compound, symmetry, case, functional, remark, result
hexagonal GaN, -, "Ca_Ga–P_N pair, net spin 0 μB at charge +3 and 1 μB at charge +2, in a metastable form at charge +2", HSE, it has rearranged away from the named sites; one charge is never the lowest (negative U); the same atoms are lower as another defect; a lower electronic state was found; one vibration describes it poorly; such values missed their lab check, "Huang Rhys factor (charge +3, from the geometry of charge +2) 37; effective phonon energy (charge +3, along the +3/+2 configuration coordinate) 42 meV; Huang Rhys factor (charge +2, from the geometry of charge +3) 54; effective phonon energy (charge +2, along the +3/+2 configuration coordinate) 36 meV"
theta-Al2O3, -, "F_O–H_i pair, charge +1, spin 1/2, on the O site with 3 Al at a mean 1.83 Å, about C1 symmetry, nucleus: O with 1 H at 1.44 Å and 3 Al at 1.79 to 1.94 Å, 1.44 Å from the atom with the most spin", PBEsol on HSE06 geometries, this charge is never the stable one, isotropic ¹⁷O hyperfine coupling a -144 MHz; axial ¹⁷O hyperfine coupling b (A∥ = a + 2b) -33.9 MHz; quadrupole coupling eQVzz/h of ¹⁷O 1.06 MHz; net spin on the atom (in its Voronoi cell) 0.212 electrons
amorphous oxide with a metal composition of In:Ga:Zn = 1:2:1, -, "18 In atoms, defect-free, quenched sample 5", r2SCAN with semicore states, "such values missed their lab check, which had only other elements; a learned potential made the glass", mean size of the quadrupole coupling C_Q of ¹¹⁵In (over all) 261 MHz; mean size of the quadrupole coupling C_Q of ¹¹⁵In (over the 10 bonded to 5 O) 290 MHz; mean size of the quadrupole coupling C_Q of ¹¹⁵In (over the 7 bonded to 6 O) 225 MHz
Mo3Si, Pm-3n, "dissolved La, rich limits set by the pure elements or spontaneous vacancies, ignoring other compounds", optB86b-vdW on r2SCAN geometries, the same calculation in r2SCAN missed its lab check, "equilibrium activation energy of diffusion by Mo vacancies, from its most stable site (Mo-rich) 3.92 eV; equilibrium activation energy of diffusion by Mo vacancies, from its most stable site (Si-rich) 3.51 eV"
HfF4(-111) slab, -, "ligand transfer F* + SiCl2(CH3)2 → Cl* + SiFCl(CH3)2, which hands Cl to a top Hf atom (originally bonded to 6 F), 1.78 nm² cell", r2SCAN+rVV10, -, zero-point correction to the activation barrier (from the adsorbed state) 0.00 eV; zero-point correction to the transition-state energy (relative to the separated reactants) 0.04 eV; zero-point correction to the adsorption energy before reaction 0.04 eV; zero-point correction to the reaction energy (from the separated reactants to the separated products) 0.01 eV
layered hexagonal (held flat) AlN with Y on 8.33% of the cation sites, -, "clamped to the wurtzite phase's (0001) plane at +2% biaxial strain, one quasi-random Al44Y4N48 cell", HSE06 on r2SCAN+rVV10 geometries, not checked against measurements, highest filled level relative to the wurtzite film's (aligned at the anions) 1.21 eV; lowest empty level relative to the wurtzite film's (aligned at the anions) 0.27 eV
amorphous SiOCN with 11% H (modelled as Si40O40N18C10H14), -, "reaction Si-N + H2S → Si-SH + H-N of one molecule with one Si-N bond, at one 1.74 Å bond picked as typical, with the attacked Si bonded to 2 O and 2 N, and the leaving N to 3 Si at angles of 107° and 124° to the bond, in the product", r2SCAN+rVV10, the glass is a bond-switching model, Bader charge of the attacked Si 3.06 e; Bader charge of the leaving N -1.97 e; Bader charge of the molecule's S -0.62 e; Bader charge of the transferred H 0.43 e
Ga2O3 in the amorphous phase, -, "O atom (bonded to 3 Ga; 2.82 Å from the defect) at interstitial H (charge -1; as a hydroxyl; nearest metals Ga at 2.5 Å, Ga at 2.5 Å, Ga at 2.7 Å, Ga at 3.2 Å and Ga at 3.2 Å)", HSE06 on r2SCAN geometries, such values missed their lab check; a learned potential made the glass; metals trap two of the electrons, quadrupole coupling C_Q of ¹⁷O 5.84 MHz
amorphous In-Zn mixed oxide with a molar In-to-Zn ratio of 5:1, -, "O atom (bonded to 3 In and 1 Zn; 2.91 Å from the defect) at interstitial H (charge +1; as a hydroxyl; nearest metals Zn at 2.4 Å, In at 2.6 Å, Zn at 2.7 Å, In at 2.7 Å and In at 2.8 Å)", r²SCAN, "not checked against measurements; a learned potential made the glass; without the cell's charged background, about 0.2 eV higher per unit of positive charge; with the core hole its sign may differ", initial-state O 1s binding-energy shift (relative to its element's mean in the defect-free film) 0.35 eV; initial-state O 1s binding-energy shift (relative to the same atom without the defect) 0.01 eV
α-cristobalite SiO2(101) surface with 4.9 single silanol groups per nm², -, "Cl atom (bonded to 2 Ga) of intact adsorbed Ga2Cl6, coverage 0.61 per nm²", r2SCAN ΔSCF on r2SCAN+rVV10 geometries, "its lab check passed, but had no case like this; partly dissociated, with a bond stretched by over 18%", "core-level Cl 2p3/2 binding energy (from the vacuum level of the adsorbate-free surface, calibrated to one measured line) 205.91 eV"
amorphous oxide with a metal composition of In:Ga:Zn = 1:1:2, -, "In atom (bonded to 5 O; 3.01 Å from the defect) at interstitial H (charge -1; as H on metal; nearest metals Zn at 1.7 Å, Zn at 1.8 Å, Zn at 2.8 Å, Zn at 3.0 Å and In at 3.0 Å)", HSE06 on r2SCAN geometries, "such values missed their lab check, which had only other elements; a learned potential made the glass; usually not the lowest form at this charge", quadrupole coupling C_Q of ¹¹⁵In 312 MHz
amorphous oxide with a metal composition of In:Ga:Zn = 1:4:1, -, "O atom (bonded to 3 Ga and 1 Zn at 1.82 to 2.14 Å), defect-free, quenched sample 5", LAK on r2SCAN geometries, such values missed their lab check; a learned potential made the glass, quadrupole coupling C_Q of ¹⁷O -2.96 MHz
clean Mo(110) surface, -, "band of the symmetric Mo-C stretch of C bonded to three Mo and O (one mode per cell) at the reacting site after the step W(CO)6 → W(CO)5* + CO*, 1.1 nm² cell", GGA-PBEsol, such values missed their lab check in r2SCAN+rVV10; the product may have lower forms, harmonic wavenumber 530 cm-1
ordered Mg0.75Cd0.25Te, P-43m, "Sn_Cd, an ordered alloy", r2SCAN+rVV10 with HSE06 band edges, "spin-orbit coupling matters here, and is left out; the host's gap may be too narrow", transition level above valence band (+2/+1) 0.78 eV; transition level below conduction band (+2/+1) 1.98 eV; transition level above valence band (+1/0) 1.29 eV; transition level below conduction band (+1/0) 1.46 eV
gaseous SbMe2(NCO), -, name: (isocyanato)dimethylantimony, binary-encounter-Bethe (BEB) theory on G0W0 levels//ωB97X-D3(BJ), not checked against measurements, "electron-impact ionization rate coefficient (Maxwellian electrons, kT = 2 eV) 4.1e-16 m³/s; electron-impact ionization rate coefficient (Maxwellian electrons, kT = 3 eV) 3.2e-15 m³/s; electron-impact ionization rate coefficient (Maxwellian electrons, kT = 5 eV) 2.1e-14 m³/s; electron-impact ionization rate coefficient (Maxwellian electrons, kT = 10 eV) 1.1e-13 m³/s"
bare Ir(111) surface, -, "ordered monolayer of the alcohol C18H38O (R-OH → RO* + ½ H2, R = octadecyl), 3.93 molecules per nm², 1 per cell", rev-vdW-DF2, this kind of calculation missed its lab check, "monolayer thickness (from the uncoated surface's top atom to the molecules', not counting H) 17.2 Å"